1. orthorhombic NiTe$_{2}$V (Pmna, orthorhombic), (010) surface plane: r²SCAN+rVV10 work function 4.68 eV
2. orthorhombic Ni$_{4}$Sn (Imma, orthorhombic), (100) surface plane: r2SCAN meta-GGA work function 4.66 eV
3. tetragonal MnZn$_{8}$ (I4/mmm, tetragonal), (301) surface plane: r2SCAN meta-GGA work function 4.40 eV
4. monoclinic HoRuSi$_{2}$ (P2$_{1}$/m, monoclinic), (10$\bar{1}$) surface plane: r2SCAN meta-GGA work function 3.40 eV
5. tetragonal Fe$_{8}$Si (I4/mmm, tetragonal), (321) surface plane: r2SCAN meta-GGA work function 3.87 eV
6. tetragonal HfSiV (P4/nmm, tetragonal), (001) surface plane: r2SCAN meta-GGA work function 2.94 eV
7. orthorhombic Ca$_{2}$Ni$_{7}$P$_{4}$ (Pmn2$_{1}$, orthorhombic), (130) surface plane, NM calculation: r2SCAN meta-GGA work function 4.04 eV
8. rhombohedral GaSc$_{4}$Zn$_{3}$ (R$\bar{3}$m, rhombohedral), (01$\bar{1}$8) surface plane: r2SCAN meta-GGA work function 3.95 eV
9. rhombohedral Mn$_{3}$Si$_{2}$V$_{3}$ (R32, rhombohedral), (10$\bar{1}$0) surface plane: r2SCAN meta-GGA work function 4.12 eV
10. monoclinic Ca$_{2}$InPt$_{2}$ (C2/c, monoclinic), (111) surface plane: r2SCAN meta-GGA work function 2.69 eV
11. KSr6 (R-3), (10-10) surface: r2SCAN meta-GGA work function 2.53 eV
12. Mn3Sn2 (Pnma), (101) surface: r2SCAN meta-GGA work function 4.40 eV